Computed values

* post-reaction complex for the gas-phase ligand metathesis WCl₅ + SiH(CH₃)₃ → WHCl₄ + SiCl(CH₃)₃, multiplicity = 2: PBE0-D3(BJ)//ωB97X-D3(BJ) (remark: not checked against measurements; strong spin-orbit coupling is left out) H(298 K) − ΣH(free reactants, 298 K) -61.5 kJ/mol
* OH-covered Cu(111), surface cell area 0.9 nm²: r2SCAN+rVV10//rev-vdW-DF2 average formation energy per adsorbate with respect to H₂O and H₂ gases, 1.1 adsorbates/nm² -0.37 eV, average formation energy per adsorbate with respect to H₂O and H₂ gases, 4.4 adsorbates/nm² -0.26 eV, average formation energy per adsorbate with respect to H₂O and H₂ gases, 6.7 adsorbates/nm² -0.23 eV, average formation energy per adsorbate with respect to H₂O and H₂ gases, 8.9 adsorbates/nm² -0.20 eV, average formation energy per adsorbate with respect to H₂O and H₂ gases, 13.3 adsorbates/nm² 0.08 eV, average formation energy per adsorbate with respect to H₂O and H₂ gases, 14.4 adsorbates/nm² 0.20 eV
* gas-phase dissociative ionization e⁻ + Mo(NtBu)2Br2 → Mo(NtBu)Br2 + NtBu⁺ (rearranged) + 2 e⁻: r2SCAN-D4//ωB97X-D3(BJ) (remark: not checked against measurements; the double hybrid and the other functionals disagree) 0 K thermochemical limit for the reaction 10.38 eV
* a-In-Zn-O (cation ratio In:Zn = 5:1), O atom (bonded to 3 In; 2.98 Å from the defect) at an O vacancy holding one H (charge +1; as H on metal; the missing O was bonded to 1 In and 2 Zn; nearest metals In at 1.8 Å, Zn at 2.1 Å, Zn at 2.7 Å, In at 3.6 Å and In at 3.6 Å): r2SCAN (remark: such values missed their lab check; a learned potential made the glass) oxygen-17 quadrupolar coupling C_Q 5.58 MHz, asymmetry ηQ of the quadrupole coupling tensor 0.35
* Ga(acac)3 precursor on hydroxylated α-Al₂O₃(0001) (bridging OH density 15.3 per nm²), adsorbed without dissociation, 0.73/nm²: rev-vdW-DF2//r2SCAN+rVV10 (remark: not checked against measurements) adsorption energy (negative if bound) -0.89 eV
* orthorhombic Ni₂Si (dinickel silicide) (Pnma), (0 0 1) surface, outer planes as cut: Si/Ni/Ni/Si at depths of 0.0/0.6/1.3/1.9 Å, axes: 5.0 × 3.7 × 7.0 Å: RPBE//rev-vdW-DF2 (remark: not checked against measurements) γ_surf (at mid-range chemical potentials) 1.9 J m-2
* amorphous multicomponent oxide with In, Ga and Zn cations in a mole ratio of 1:1:4, O atom (neighbours Ga at 1.85 Å (which has 3 O), Ga at 1.90 Å (4 O), In at 2.14 Å (5 O); 2.93 Å from the defect) at an O vacancy holding one H (charge -1; as H on metal; the missing O was bonded to 1 Ga and 3 Zn; nearest metals Ga at 1.7 Å, Zn at 2.0 Å, Zn at 2.5 Å, Zn at 2.6 Å and Zn at 3.3 Å): r2SCAN (remark: not checked against measurements; a learned potential made the glass; it may ionize in a larger cell; metals trap two of the electrons, and in HSE06 such forms are almost never as stable as charge +1; includes a lasting rearrangement of the glass; without the cell's charged background, about 0.2 eV higher per unit of positive charge; with the core hole its sign may differ) initial-state O 1s core-level binding energy shift relative to the O average in the defect-free film -0.30 eV, initial-state O 1s core-level shift (CLS) from the same atom's binding energy in the pristine structure -0.56 eV
* a-In-Zn-O (cation ratio In:Zn = 1:1), O atom (neighbours Zn at 1.96 Å (which has 4 O), In at 2.03 Å (5 O), In at 2.13 Å (5 O); 2.53 Å from the defect) at an O vacancy (charge +2; the missing O was bonded to 4 In; nearest metals In at 2.1 Å, In at 2.3 Å, In at 2.6 Å, In at 2.7 Å and Zn at 3.0 Å): r2SCAN ΔSCF (remark: not checked against measurements; a learned potential made the glass; includes a lasting rearrangement of the glass; without the cell's charged background, about 0.2 eV higher per unit of positive charge) core-electron binding energy shift ΔCEBE of O 1s from the O mean in the defect-free film 0.09 eV
* bilayer of WSSe (Se-W-S from the bottom) on MoSSe (Se-Mo-S from the bottom) midway between AbA BaB and AbA CbC stacking, stacking listed bottom to top, anions in uppercase, layers strained to a common in-plane lattice constant: LDA (remark: not checked against measurements) ΔE relative to AbA BaB stacking 30.46 meV per unit cell, interlayer spacing d (between the facing atomic planes) 3.158 Å, out-of-plane potential difference (top minus bottom, in vacuum) -1272.4 mV
* C diffusion within the Σ5 symmetric tilt grain boundary with (210) boundary plane and [001] tilt axis in fcc Rh: r2SCAN (remark: this method missed its lab check) energy barrier for interstitial carbon migration parallel to [001] 1.14 eV, energy barrier for interstitial carbon migration parallel to [1-20] 1.43 eV
* Ge dangling bond with three Ge back-bonds in the near-interface region of Ge(001) covered by SiO₂, 0.7 Å into the Ge from interface 1, total charge 0, reaction: Ge• + H2O → Ge-OH + H: LC-ωPBE (remark: one path at one site in one model; a route with other bond changes is lower; the released atom ends up bonded, not free; an end point may not be fully relaxed; more than one step, with one saddle converged; not checked against measurements) energy at the top of the minimum-energy path relative to the unreacted neutral dangling bond and isolated H₂O 2.04 eV
* TaSi2 (P6222), W on Ta's site: PBEsol on r2SCAN geometries (remark: not checked against measurements) E_sol(W), μ_W = E_bulk(W), μ_Ta = E_bulk(Ta) 0.65 eV